First-principles data

NH₂/NH-terminated β-Si₃N₄(101̄0) with 4.5 NH₂ nm⁻² and 4.5 NH nm⁻², surface N atom (bonded to 2 H and Si, and to Hf of the adsorbate; donating an H bond to N; level with the adsorbate-free surface's top heavy atom) beside the adsorbed product of the step N-H* + HfCl4 → N-HfCl3* + HCl, coverage = 0.76/nm2 by r²SCAN on r²SCAN+rVV10 geometries (remark: the product may have lower forms) → Bader charge of N (ground state) -1.68 e, Bader charge of N (with the core hole, counting its charge) -1.47 e